Crystal & Symmetry & Method & Result \\
\hline
orthorhombic C$_4$H$_{16}$Br$_6$N$_2$Sn & Pnnm & r2SCAN+rVV10 & mean N Bader volume 10.4 Å3; mean H Bader volume 5.7 Å3; mean Sn Bader volume 14.4 Å3; mean C Bader volume 9.9 Å3; mean Br Bader volume 39.0 Å3 \\
HoMg2Cu9 & P63/mmc & DFT (r2SCAN) & D(E$_F$) 0.38 per eV per atom \\
monoclinic BrI$_3$In$_4$ & P2/c & r2SCAN+rVV10 & principal EFG component V$_{zz}$ at the Br site 4.65 ×10²¹ V/m²; electric field gradient asymmetry η at the bromine nucleus 0.73; Br quadrupolar coupling constant C$_Q$ (absolute value) 34.7 MHz; Br NQR frequency ν$_{NQR}$ (highest line) 18.8 MHz \\
PtZnGa2 & Cmcm & DFT (r2SCAN) & atomic volume 16.1 Å³ per atom \\